compound  case  method  remark  result
reaction Ru(cymene)(tmm)* → Ru(cyclo[C(CH(CH3)2)CHCHC(CH2)CHCH])(tmm)* + H* on Ru(0001)  cymene: p-cymene, tmm: trimethylenemethane  r²SCAN+rVV10//rev-vdW-DF2  the same calculation in rev-vdW-DF2 missed its lab check  activation energy from the adsorbed reactant 0.34 eV; E_TS relative to the gas-phase reactant -1.94 eV
the reaction Ru(CO)2* → Ru(CO)* + CO* on Ru/Si-terminated CsCl-type RuSi(110)  -  rev-vdW-DF2  this method missed its lab check  activation energy from the adsorbed reactant 0.69 eV
MoO₂Cl₂(ads) → MoOCl₂(ads) + O(ads) on Mo(110) at an O precoverage of 6.2 nm⁻²  1.12 nm² cell  rev-vdW-DF2  this method missed its lab check on clean surfaces' barriers; the layer rearranges into a higher form than its reference, and a lower one may exist; an adsorbed state may be short-lived; it may split as it lands  activation energy from the adsorbed reactant 0.64 eV
HCN* → CH* + N* on the Si-terminated (101̄1) surface of hexagonal MoSi₂  -  r²SCAN+rVV10//rev-vdW-DF2  the same calculation in rev-vdW-DF2 missed its lab check; a much lower path may exist  activation energy from the adsorbed reactant 1.91 eV; E_TS relative to the gas-phase reactant -0.37 eV
transfer of one H atom from adsorbed Cp to the Ni(111) surface to leave adsorbed cyclo[CCHCHCHCH]  -  rev-vdW-DF2  this method missed its lab check  activation energy from the adsorbed reactant 1.19 eV
the reaction BH* → B* + H* on Ir(211) precovered with 14.6 F per nm²  1.09 nm² cell  rev-vdW-DF2  this method missed its lab check on clean surfaces' barriers; the layer rearranges into a higher form than its reference, and a lower one may exist; the layer has a lower arrangement that the search missed; the layer rearranges into a lower form than its reference; the top lies below the separated reactants or products  activation energy from the adsorbed reactant 0.61 eV
HCHO(ads) → HCO(ads) + H(ads) on CoAl(110) with mixed Al/Co termination  -  optB88-vdW//rev-vdW-DF2  the same calculation in rev-vdW-DF2 missed its lab check  activation energy from the adsorbed reactant 0.09 eV; E_TS relative to the gas-phase reactant -1.55 eV
surface reaction cyclo[C(CH₂CH₃)(SiI₃)CHCHCHCH](ads) → EtCp(ads) + SiI₃(ads) on NiSi(111) with mixed Ni/Si termination  -  r²SCAN+rVV10//rev-vdW-DF2  the same calculation in rev-vdW-DF2 missed its lab check; the saddle is mainly another motion than the bond's breaking; further bonds break past the saddle  activation energy from the adsorbed reactant 0.91 eV; E_TS relative to the gas-phase reactant -1.23 eV
the reaction TaF* → Ta* + F* on N-terminated ε-TaN(10-11)  -  r²SCAN+rVV10//rev-vdW-DF2  the same calculation in rev-vdW-DF2 missed its lab check  activation energy from the adsorbed reactant 1.40 eV
ring ligand loss from adsorbed Ni(cyclo[C(CHCH₃)CHCHCHCH]) to give Ni* and cyclo[C(CHCH₃)CHCHCHCH]* on the Si termination of NiSi₂(111)  -  r²SCAN+rVV10//rev-vdW-DF2  the same calculation in rev-vdW-DF2 missed its lab check; a bond is so stretched that an adsorbate may be little more than its pieces  activation energy from the adsorbed reactant 0.09 eV
CH₃NHCH* → CH₃NHC* + H* on W(110)  -  r²SCAN+rVV10//rev-vdW-DF2  the same calculation in rev-vdW-DF2 missed its lab check  activation energy from the adsorbed reactant 0.26 eV
Hf(NH)I₄(ads) → Hf(NH)I₃(ads) + I(ads) on HfN(100) with mixed Hf/N termination  -  RPBE//rev-vdW-DF2  the program warned about an electronic state  activation energy from the adsorbed reactant 0.34 eV
Al(CH₃)F₂* → Al(CH₃)F* + F* on Rh(211)  -  rev-vdW-DF2  this method missed its lab check  activation energy from the adsorbed reactant 0.98 eV; E_TS relative to the gas-phase reactant -0.88 eV
the reaction Si(CH3)(OCH(CH2N(CH3)2)(CH3))* → SiOCH(CH2N(CH3)2)(CH3)* + CH3* on Cu(111)  -  RPBE//rev-vdW-DF2  -  activation energy from the adsorbed reactant 1.41 eV
the reaction cod* → cyclo[CH2CH2CHCHCH2CHCHCH]* + H* on Si-terminated PtSi(011) (axes b < a < c)  cod: 1,5-cyclooctadiene  r²SCAN+rVV10//rev-vdW-DF2  the same calculation in rev-vdW-DF2 missed its lab check  activation energy from the adsorbed reactant 1.10 eV; E_TS relative to the gas-phase reactant -1.20 eV
the reaction MoHCp2* → MoCp2* + H* on Mo/N-terminated β-Mo2N(001)  -  RPBE//rev-vdW-DF2  -  activation energy from the adsorbed reactant 0.33 eV
CH₃CHCH(ads) → CH₃CCH(ads) + H(ads) on CoSi(100) with mixed Co/Si termination  -  RPBE//rev-vdW-DF2  a much lower path may exist  activation energy from the adsorbed reactant 1.64 eV
the reaction Rh(Me-amd)(CO)2* → Rh(Me-amd)(CO)* + CO* on Si-terminated MnP-type RhSi(011) (axes b < a < c)  Me-amd: N,N'-dimethylacetamidinate  r²SCAN+rVV10//rev-vdW-DF2  the same calculation in rev-vdW-DF2 missed its lab check; the saddle has no imaginary mode on a rigid slab  activation energy from the adsorbed reactant 0.89 eV; E_TS relative to the gas-phase reactant -3.11 eV
Nb(CH₃)₂Cl(ads) → Nb(CH₃)Cl(ads) + CH₃(ads) on NbSi₂(101̄2) with Si termination  -  r²SCAN+rVV10//rev-vdW-DF2  the same calculation in rev-vdW-DF2 missed its lab check; the surface itself rearranges  activation energy from the adsorbed reactant 0.62 eV
CH₃NH₂(ads) → CH₂NH₂(ads) + H(ads) on IrAl(110) with mixed Al/Ir termination  -  rev-vdW-DF2  this method missed its lab check  activation energy from the adsorbed reactant 0.87 eV; E_TS relative to the gas-phase reactant -0.27 eV
the reaction CNH2* → CNH* + H* on Al-terminated Al3Ta(110)  -  optB88-vdW//rev-vdW-DF2  the same calculation in rev-vdW-DF2 missed its lab check  activation energy from the adsorbed reactant 1.23 eV
W(CH₃)* → W* + CH₃* on Si-terminated WSi₂(112) in its tetragonal structure  -  r²SCAN+rVV10//rev-vdW-DF2  the same calculation in rev-vdW-DF2 missed its lab check; the saddle has no imaginary mode on a rigid slab; an earlier saddle may be higher  activation energy from the adsorbed reactant 0.39 eV
SiClF(a) → SiCl(a) + F(a) step on the C49-TiSi₂(021) slab terminated by Si (bulk cell with a < c < b)  -  RPBE//rev-vdW-DF2  -  activation energy from the adsorbed reactant 0.88 eV